Computed values

crystal	symmetry	system	theory	remark	classical capture barrier from the configuration-coordinate curves (electron capture at charge 0) [eV]	Marcus capture barrier (electron capture at charge 0) [eV]	Marcus capture barrier (hole capture at charge -1) [eV]
4H-SiC	P63mc	N on C's site next to O on C's site, on the hexagonal site of C and the quasi-cubic site of C, net spin 1 μB at charge 0 and 0 μB at charge -1, in a metastable form at charge -1	DD-r2SCAN	one charge is never the lowest (negative U); such barriers missed their lab check, and real ones can be far lower	0.08	0.09	2.11